{"compound": "HfVS₂Se₂", "space_group": "C2/m, #12", "system": "2D slab, 1-layer slab", "method": "r²SCAN+D3(BJ)", "remark": "doubtful: it includes the strain energy of another functional's geometry", "E_f [eV/atom]": -1.21}
{"compound": "Cs3Rb3Bi2", "space_group": "P3m1", "method": "HSE06", "remark": "doubtful: it includes the strain energy of another functional's geometry", "E_f [eV/atom]": -0.39}
{"compound": "Cr₃Pt₅", "space_group": "Cmmm, #65", "method": "r²SCAN+rVV10", "E_f [eV/atom]": -0.30}
{"compound": "Sr8Te3Se3", "space_group": "C2/m", "method": "SOGGA11", "remark": "doubtful: it includes the strain energy of another functional's geometry", "E_f [eV/atom]": -1.55}
{"compound": "LiYS₂", "space_group": "I4₁/amd, #141", "method": "WC", "remark": "doubtful: it includes the strain energy of another functional's geometry", "E_f [eV/atom]": -2.02}
{"compound": "Fe₇Co", "space_group": "Fmmm, #69", "method": "r2SCAN", "remark": "doubtful: it relaxed to a cell whose proportions differ from the given one's by over 8%", "E_f [eV/atom]": 0.03}
{"compound": "potassium tetrabromoplatinate(II)", "space_group": "P4/mmm, #123", "method": "LDA", "remark": "doubtful: it includes the strain energy of another functional's geometry", "E_f [eV/atom]": -1.36, "experimental value": "formation enthalpy -923.4 kJ/mol"}
{"compound": "TiNb₅", "space_group": "Cmmm, #65", "method": "PET-MAD-S 1.6 (machine-learned potential)", "E_f [eV/atom]": 0.01}
{"compound": "Sr4Mg4Ga3Sn", "space_group": "Pm", "method": "HSE06", "remark": "doubtful: it includes the strain energy of another functional's geometry", "E_f [eV/atom]": -0.40}
{"compound": "InSeO3F", "space_group": "P21/m", "method": "TM", "remark": "doubtful: it includes the strain energy of another functional's geometry", "E_f [eV/atom]": -1.49}
{"compound": "ordered Cs₀.₅Rb₀.₅BrF", "space_group": "I4mm, #107", "method": "r²SCAN+D3(BJ)", "E_f [eV/atom]": -2.08}
{"compound": "Y₃NiTe", "space_group": "P2₁/m, #11", "method": "r2SCAN", "E_f [eV/atom]": -0.80}